Simulation summary

amorphous HfO2 with 6.7 OH per nm², reaction [C5H13O2Si]* + MoCl5 → Cl* + [C5H13O2Si]MoCl4* at a full inhibitor layer of trimethoxy(propyl)silane (bound by Si(nPr)(OMe)3 + H* → SiC5H13O2* + CH4O; 2.5 per nm²), 1.19 nm² cell, gas at 10 Pa by transition-state theory on HSE06-D3(BJ)//r2SCAN+rVV10 (remark: not checked against measurements; an unconfirmed saddle; its electronic state is in doubt; one patch of a glass that a learned potential made; the product can fall back, so it assumes a further step that takes 1 s; with estimated vibrations) => log10 of the net rate per site in s⁻¹, ignoring competing reactions (250 °C) -17.3, log10 of the net rate per site in s⁻¹, ignoring competing reactions (400 °C) -16.5, log10 of the net rate per site in s⁻¹, ignoring competing reactions (550 °C) -15.9